DFT results

At the PBEsol level, a single Mo adatom on Rh(111) under 1.5% of biaxial compression shows a distance to the closest Rh atom at the transition state for the easiest surface hop of 2.23 angstrom, a vertical distance above the clean surface's outermost atom at the saddle of the minimum-barrier hop of 1.73 angstrom, a Bader charge at the saddle point of the lowest-barrier hop of 0.69 e and an abs(ms) of the adatom from Hirshfeld partitioning, saddle point of the lowest-barrier hop of 0.00 μB.